Within DFT-r2SCAN, Ti₂Au₂AlIn (Amm2, orthorhombic) (remark: doubtful: the average over energy may be far from the value at the Fermi level itself, and can even change the other way) is found to have an electronic density of states near the Fermi level (within about 0.4 eV) of 0.792 states/eV per atom.
Pd substituting for Cu (PdCu) in Sc₄IrCu₂Al (R3̄m, rhombohedral) (on 1 of 8 sublattice sites) was studied in HISS, where its electronic density of states near the Fermi level (within about 0.4 eV) equals 0.446 states/eV per atom.
Within AM05, Cl substituting for O (ClO) in anti-ThCr2Si2-type La₂BiO₂ (on 1 of 10 sublattice sites) (remark: doubtful: the average over energy may be far from the value at the Fermi level itself, and can even change the other way) is found to have an electronic density of states near the Fermi level (within about 0.4 eV) of 0.159 states/eV per atom.
Within r2SCAN+D3(BJ), a neutral Cu vacancy (VCu) (site 1 of 2) in La₄Cu₃S₄O₄ (Fmm2, orthorhombic) (supercell size: 30 atoms) is found to have an electronic density of states near the Fermi level (within about 0.4 eV) of 0.426 states/eV per atom.
Within optB88-vdW, a neutral Si vacancy (VSi) in Mg₂LaSi₂ (P4/mmm, tetragonal) (supercell size: 40 atoms) is found to have an electronic density of states near the Fermi level (within about 0.4 eV) of 0.303 states/eV per atom.
Within DFT-r2SCAN, Hf substituting for Au (HfAu) in β-Ti₃Au (on 1 of 8 sublattice sites) is found to have an electronic density of states near the Fermi level (within about 0.4 eV) of 1.150 states/eV per atom.
Ag substituting for Mg (AgMg) (next to 1 Bi, 1 In and 10 Mg) in Mg₁₄InBi (P6̄m2, hexagonal) (on 1 of 42 sublattice sites) was studied in GAM (remark: doubtful), where its electronic density of states near the Fermi level (within about 0.4 eV) equals 0.442 states/eV per atom.
MgPtCu₄ (F4̄3m, cubic) was studied in DFT-PBEsol, where its electronic density of states near the Fermi level (within about 0.4 eV) equals 0.360 states/eV per atom.
Within SOGGA, a neutral C vacancy (next to 6 Zr) in ScZrSnC (P-3m1) (32-atom cell) is found to have an electronic density of states near the Fermi level (within about 0.4 eV) of 0.468 states/eV per atom.
Within DFT-HSE06, BaMg₄Pd (Pmma, orthorhombic) is found to have an electronic density of states near the Fermi level (within about 0.4 eV) of 0.510 states/eV per atom.
Within DFT (LDA), Li substituting for Al (LiAl) in Nb₄AlC₃ MAX phase (dopant: Li, 12.5%) is found to have an electronic density of states near the Fermi level (within about 0.4 eV) of 0.265 states/eV per atom.
PdTa₂Te₆ (C2/m, monoclinic) was studied in rVV10, where its electronic density of states near the Fermi level (within about 0.4 eV) equals 0.325 states/eV per atom.
Within DFT-HSE06, Cr substituting for W (CrW) (3-fold site) in Nb₂WAlC₂ (P3m1, trigonal) (on 1 of 8 sublattice sites) (remark: doubtful: the cells may differ in a second way, such as a distortion that only some of them made, so their differences needn't come from the stated change) is found to have an electronic density of states near the Fermi level (within about 0.4 eV) of 0.316 states/eV per atom.
BaOsRhP₂ (I4̄m2, tetragonal) was studied in r2SCAN+SOC, where its electronic density of states near the Fermi level (within about 0.4 eV) equals 0.356 states/eV per atom.
AgCu₅ (P4/mmm, tetragonal) was studied in vdW-DF, where its electronic density of states near the Fermi level (within about 0.4 eV) equals 0.277 states/eV per atom.
Within DFT-PBEsol, a neutral Ge vacancy (VGe) (site 4 of 8) in SnGe₂ (Pmm2, orthorhombic) (supercell size: 24 atoms) is found to have an electronic density of states near the Fermi level (within about 0.4 eV) of 0.277 states/eV per atom.
Within DFT-r2SCAN, Mo substituting for vanadium (Mo_V) in Hf₃Ti₂VN₆ (P3m1, trigonal) (on 1 of 4 sublattice sites) is found to have an electronic density of states near the Fermi level (within about 0.4 eV) of 0.382 states/eV per atom.
LaPt₃Al₂ (P6/mmm, hexagonal) was studied in DFT-r2SCAN, where its electronic density of states near the Fermi level (within about 0.4 eV) equals 0.349 states/eV per atom.
Within optB88-vdW, SnPt₁₁Al₄ (Pm, monoclinic) (far configuration) is found to have an electronic density of states near the Fermi level (within about 0.4 eV) of 0.247 states/eV per atom.
Sc6CuTe2 (P-62m) was studied in r2SCAN-L, where its electronic density of states near the Fermi level (within about 0.4 eV) equals 1.093 states/eV per atom.
Within HSE12s, K substituting for Zr (KZr) in 1T-ZrTe₂ (on 1 of 9 sublattice sites) is found to have an electronic density of states near the Fermi level (within about 0.4 eV) of 0.311 states/eV per atom.
Within DFT-PBEsol, BaAg3Sb2 (C2/m) is found to have an electronic density of states near the Fermi level (within about 0.4 eV) of 0.244 states/eV per atom, a Voigt–Reuss–Hill shear modulus of 20.00 GPa, a Young's modulus (Voigt–Reuss–Hill average) of 53.68 GPa, a νH of 0.342, a polycrystalline longitudinal sound velocity of 3.265 km/s and a S-wave velocity of the polycrystalline material of 1.599 km/s.
Within DFT-PBEsol, Al substituting for As (AlAs) (site 2 of 2) in Y₈GeAs₄S₃ (R3̄m, rhombohedral) (on 1 of 8 sublattice sites) is found to have an electronic density of states near the Fermi level (within about 0.4 eV) of 0.289 states/eV per atom.
Within SG4, Bi substituting for Te (4-fold site) in Sc4GeTe4 (C2/m) (1 in 24) is found to have an electronic density of states near the Fermi level (within about 0.4 eV) of 0.235 states/eV per atom.